Calculated properties

At the r2SCAN level, HgPbSTe (Pmm2) shows a me* of 0.40 m0. At the r2SCAN level, RhLiAg2H6 (P-3m1) shows a me* of 0.48 m0. At the r2SCAN level, PbCdNa2S2Se2 (Fmm2) shows a me* of 0.23 m0. According to vdW-DF, BaPdO3 (C2/m) (remark: doubtful) has a me* of 1.25 m0. At the HSE06 level, BiNiLa (F-43m) shows a me* of 0.43 m0. At the LDA level, MnCa2O3 (P-3m1) shows a me* of 0.73 m0. At the PBEsol level, GaB4As2P2Sb (P1) (remark: doubtful) shows a me* of 0.30 m0. According to HLE17, SnInAlSrO6 (R3) has a me* of 0.44 m0.